First-principles data

Within DFT-HSE06, Sc2SbBi in P63/mmc is found to have a bulk elastic modulus of 68 GPa. Within MACE-MPA-0 (machine-learned potential), monoclinic ordered BaCu2Te0.25Se1.75 in Pm is found to have a bulk elastic modulus of 51 GPa. Ba6PtS5 in C2/m was studied in DFT-PBEsol, where its bulk elastic modulus equals 46 GPa. Within MACE-MPA-0 (machine-learned potential), monoclinic ordered Cs0.5K0.5NaTe in P21/m is found to have a bulk elastic modulus of 16 GPa. Within DFT-PBEsol, InGa3AlP5 in Cm is found to have a bulk elastic modulus of 81 GPa. Within DFT-PBEsol, RhPt3Sb8 in R-3 is found to have a bulk elastic modulus of 122 GPa. L12 CrNi3 in Pm-3m was studied in DFT-PBEsol, where its bulk elastic modulus equals 228 GPa. Within DFT-PBEsol, tetragonal NiPd4Pt4 in I4/mmm is found to have a bulk elastic modulus of 239 GPa. Within DFT-r2SCAN, orthorhombic PbRuSn in Ima2 is found to have a bulk elastic modulus of 115 GPa. Sr2Ag2PBi in P3m1 was studied in PET-OMAD-S (machine-learned potential), where its bulk elastic modulus equals 45 GPa. Within DFT-PBEsol, rhombohedral F2NiPd in R-3m is found to have a bulk elastic modulus of 53 GPa. monoclinic copper aluminum diselenide (CuAlSe2) in C2 was studied in PET-MAD-S 1.6+D3(BJ) (machine-learned potential), where its bulk elastic modulus equals 32 GPa. Experimentally, CuAlSe2 (chalcopyrite, I-42d) has a bulk modulus of 84 GPa.